Crystal	Space group	Method	Result
Ge2Ni4ScSi2Zr2	Immm, No. 71	r2SCAN meta-GGA	Sc-3d N(EF) per eV per Sc atom 0.88; Zr-4d N(EF) per eV per Zr atom 0.51; Ni-3d N(EF) per eV per Ni atom 0.74; Ge-4s N(EF) per eV per Ge atom 0.013; Ge-4p N(EF) per eV per Ge atom 0.18; Si-3p N(EF) per eV per Si atom 0.36
ErNiP	P6_3/mmc, No. 194	r2SCAN meta-GGA	Er-5d N(EF) per eV per Er atom 0.59; Ni-3d N(EF) per eV per Ni atom 0.34; P-3p N(EF) per eV per P atom 0.17
Ca2Cu4Ga3In	P-4m2, No. 115	r2SCAN meta-GGA	Ca-3d N(EF) per eV per Ca atom 0.46; Cu-3d N(EF) per eV per Cu atom 0.11; In-5s N(EF) per eV per In atom 0.053; In-5p N(EF) per eV per In atom 0.45; Ga-4s N(EF) per eV per Ga atom 0.043; Ga-4p N(EF) per eV per Ga atom 0.61
AlPd2SrZn	I-4m2, No. 119	r2SCAN meta-GGA	Sr-4d N(EF) per eV per Sr atom 0.38; Pd-4d N(EF) per eV per Pd atom 0.17; Zn-3d N(EF) per eV per Zn atom 0.008; Al-3p N(EF) per eV per Al atom 0.59